- AuSr₂O₂I(0001) slab in R3̄m: r2SCAN+rVV10 specific surface energy 0.54 J m-2
- MnMg₂₆O₂₇(100) slab in Fm3̄m: r²SCAN specific surface energy 1.06 J m-2
- Heusler AlHfCu₂(211) slab: r2SCAN+rVV10 specific surface energy 2.22 J m-2
- Heusler LiNi2Ge in Fm-3m, (110) surface, no spin: r²SCAN specific surface energy 1.18 J m-2
- hexagonal osmium diboride(202̄1) slab: r2SCAN+rVV10 specific surface energy 2.74 J m-2
- HfSi₃₁(310) slab in I4̄3m: r²SCAN (remark: may be polar) specific surface energy 1.52 J m-2
- AuScGe(101̄2) slab in P6₃mc: r²SCAN specific surface energy 1.26 J m-2
- CuSr₂O₂Br(0001) slab in R3̄m: r2SCAN+rVV10 specific surface energy 0.64 J m-2
- Sn₂Mg₂Th(101) slab in P4/mmm: r²SCAN specific surface energy 0.84 J m-2
- RuSi₃₁(111) slab in I4̄3m: r²SCAN (remark: may be polar) specific surface energy 1.61 J m-2
- beta-molybdenum diboride(101̄4) slab: r2SCAN+rVV10 specific surface energy 2.71 J m-2
- Ga₂Mg₂La(111) slab in P4/mmm: r²SCAN specific surface energy 0.94 J m-2
- Zn₁₆AsS₁₅(110) slab in I4̄3m: r²SCAN specific surface energy 0.53 J m-2
- In₃Sc(111) slab in I4/mmm: r2SCAN+rVV10 specific surface energy 1.05 J m-2
- Si₃₁P(411) slab in I4̄3m: r²SCAN specific surface energy 1.58 J m-2
- D022 titanium trialuminide(101) slab: r2SCAN+rVV10 specific surface energy 2.05 J m-2
- Y₂SbSe(001) slab in P4/mmm: r2SCAN+rVV10 specific surface energy 0.75 J m-2
- BaAlGeH in P3m1, (01-11) surface: r2SCAN+rVV10 (remark: may be polar) specific surface energy 1.00 J m-2
- AuSc₂(101) slab in Pnma: DFT-LDA specific surface energy 1.59 J m-2
- CeMg2Ga2 in P4/mmm, (001) surface: r²SCAN specific surface energy 1.20 J m-2
- AlSrGeH(112̄0) slab in P3m1: r2SCAN+rVV10 specific surface energy 1.10 J m-2
- zinc-blende ZnS in F-43m, (110) surface: r²SCAN specific surface energy 0.55 J m-2
- hexagonal niobium diboride(112̄2) slab: r2SCAN+rVV10 specific surface energy 2.34 J m-2
- GaSc₃O(100) slab in Pm3̄m: r2SCAN+rVV10 specific surface energy 1.41 J m-2